Calculated properties

crystal; space group; case; method; magnetic moment (per 2-atom cell, at 0% tensile strain) [μB]; magnetic moment (per 2-atom cell, at 1% tensile strain) [μB]; magnetic moment (per 2-atom cell, at 2.5% tensile strain) [μB]; magnetic moment (per 2-atom cell, at 5% tensile strain) [μB]; magnetic moment (per 2-atom cell, at 6.2% tensile strain) [μB]; magnetic moment (per 2-atom cell, at 7.5% tensile strain) [μB]
Co; P63/mmc; in tension along [10-11], other stresses relaxed; DFT (PBEsol); 3.14; 3.15; 3.16; 3.19; 3.2; 3.21